Calculated properties

When Ba4Sn2O (space group P21/m) is calculated with DFT-r2SCAN, the ρ is 4.83 g/cm^3, the energy relative to competing phases is 90 meV atom⁻¹, the E_coh per atom is 3.81 eV per atom and the density of states at the Fermi level is 0.13 per eV per atom.
When the O3-type sodium chromite (10-14) surface is calculated with r2SCAN+U, the ionisation energy is 3.97 eV.
When ordered Mg0.75Zn0.25S (space group P-43m, cubic) is calculated with the study of doping limits (r2SCAN+rVV10, against HSE06's band edges), the CBM energy minus n-type Fermi-level pinning energy is 0.052 eV and the p-type doping limit above the VBM is 0.37 eV.
We ran r2SCAN+rVV10 on CuCd16Sn15As24P8 (space group P1, triclinic) and found that its ΔHf is -0.14 eV per atom.
When Sc6Ni2In (space group Immm, orthorhombic) is calculated with DFT-r2SCAN, the bulk modulus B0 is 77 GPa.
We ran DFT-r2SCAN on the point defect H_i in Pd14AgSb (space group P4/mmm, tetragonal) and found that its Eb of one added H atom is 0.18 eV, its relaxation volume of one H interstitial is 4.0 Å³ and its change in the cell's net magnetic moment due to a single hydrogen interstitial is 0.00 μB.
We ran DFT-r2SCAN on Hf2AgN (space group Cmcm, orthorhombic) and found that its bulk modulus B0 is 161 GPa.
When Zr8PoO8Se7 (space group R3, rhombohedral) is calculated with r2SCANh, the ΔHf is -2.57 eV per atom.
We ran r2SCAN+rVV10 on Dy3GaO6 (space group Cmc2_1, orthorhombic) and found that its ρ is 8.31 g/cm^3 and its energy relative to competing phases is -7 meV atom⁻¹.
When Sr3Pd2P3 (space group Cmcm) is calculated with DFT-r2SCAN, the atomic volume is 22.7 Å³/atom.
When Lu3Pd2Ga9 (space group Immm) is calculated with DFT-r2SCAN, the elastic shear modulus is 54 GPa and the Young modulus is 138 GPa.
We ran DFT-r2SCAN on Os2NbGa (space group Fm-3m, cubic) and found that its calculated E_gap is 0.00 eV.
When yttrium carbodiimide (Y2(CN2)3) (space group C2/m, monoclinic) is calculated with DFT-r2SCAN, the atomic volume is 12.8 Å³/atom.
We ran r2SCAN+U on Cu16FeIn7O32 (space group C2) and found that its largest site-resolved magnetic moment is 4.04 μB, its volume magnetization μ0M is 0.00 T and its energy by which FM order is favored over the best competing order is -21 meV per magnetic atom.
In the lab, GaAs (F-43m) shows a band gap of 1.43 eV (sphalerite, at Γ). When zinc-blende GaAs (space group F-43m) is calculated with G0W0@r2SCAN, the calculated fundamental band gap from G₀W₀ is 1.47 eV.
When Li5Hg6Ga (space group Cmmm, orthorhombic) is calculated with DFT-r2SCAN, the ΔHf is -0.31 eV per atom.
When ThNi2Sn2 (space group P4/nmm, tetragonal) is calculated with DFT-r2SCAN, the net magnetic moment μ is 0.00 Bohr magnetons per atom.
We ran r2SCAN+rVV10 on thallium(I) tetrafluoroborate (TlBF4) (space group Pnma, orthorhombic) and found that its ρ is 5.47 g/cm^3, its energy relative to competing phases is -154 meV atom⁻¹ and its E_coh per atom is 4.88 eV per atom.
When the GdFe4B (10-11) surface (space group P6/mmm, hexagonal) is calculated with DFT-r2SCAN, the work function φ is 3.53 eV.
We ran DFT-r2SCAN on ThFeAsN (space group P4/nmm, tetragonal) and found that its largest site-resolved magnetic moment is 2.89 μB, its volume magnetization μ0M is 0.00 T and its energy by which FM order is favored over the best competing order is -326 meV per magnetic atom.
We ran DFT-r2SCAN on Sc4Ni2In5 (space group P2/m) and found that its elastic shear modulus is 44 GPa and its Young modulus is 112 GPa.
Experimentally, AlAs (F-43m) has a band gap of 2.16 eV (298 K). When zinc-blende aluminum arsenide (space group F-43m, cubic) is calculated with G0W0@r2SCAN, the calculated fundamental band gap from G₀W₀ is 2.44 eV.
We ran DFT-r2SCAN on ReSi17N24 (space group Pm, monoclinic) and found that its calculated E_gap is 0.88 eV.
When the Pd5Si (001) surface (space group C2/m, monoclinic) (slab: large) is calculated with DFT-r2SCAN, the DFT-r2SCAN adsorption energy of atomic hydrogen is -0.48 eV, the DFT-r2SCAN adsorption energy of atomic sulfur is -1.581 eV and the r2SCAN-calculated ΔΔE_ads(H − S) is 1.10 eV.